Calculations on the ordered In0.4Ga0.6As0.2Sb0.8 (11-20) surface (R3m) (thickness t = 4.4 Å) with PBEsol yield an ionization potential of 4.9 eV.
Calculations on the (110) surface of TaW2Mo (Fm-3m) (9.0 Å film) with HSE03+SOC yield a work function of 4.7 eV.
Calculations on the neutral point defect As(Ga) (site 3 of 4) in Ga2Al2N3As (Cm) (32-atom supercell, referenced to the pure elements) with r2SCAN yield a defect formation energy of 2.5 eV.
Calculations on the strontium gold tin sulfide SrAu2SnS4 (I222) with HSE03 yield a calculated smallest direct gap of 2.123 eV.
With vdW-DF2, we obtain for the point defect Ag(Cu) (site 1 of 2) in copper silicide Cu3Si (Pmmn) (site fraction 1/24) a density of states within about 0.4 eV of the Fermi level of 0.260 states/eV per atom.
Calculations on the (110) surface plane of Y-Ru-Au compound Y3Ru2Au (P4/mmm) (thickness t = 12.0 Å) with LDA (remark: doubtful) yield a density of states within about 0.2 eV of the Fermi level of 0.695 states/eV per atom.
With PBEsol, we obtain for the (010) surface of SrHN (Pnma) (9.7 Å film) a calculated band gap of 1.2 eV.
With M06-SX, we obtain for Bi substituting for Sb (site 3 of 5) in Ga4Al2AsSb5 (P3m1) (1 in 20) a calculated widest gap near the Fermi level of 0.241 eV and a calculated gap between filled and empty levels of 0.241 eV.
Calculations on the (001) surface plane of Ti-Au compound Ti2Au (I4/mmm) (thickness t = 16.7 Å) with vdW-DF-cx yield a surface energy of 3.0 J/m².
Calculations on the neutral point defect V(Ni) (next to 4 Se and 2 Te) in a sheet of ordered NiTe0.5Se1.5 (36-atom supercell) with r²SCAN+rVV10 yield a work function of 5.0 eV.
Calculations on the point defect N(O) (next to 3 Al and 1 Mg) in ordered MgGa0.5Al1.5O4 (R3m) (site fraction 1/32) with r2SCAN yield a substitution energy of 6.2 eV.
With vdW-DF-C09, we obtain for the (110) surface of FePd3Cu (Cmcm) (7.6 Å film) a net moment of 0.8 μB per atom.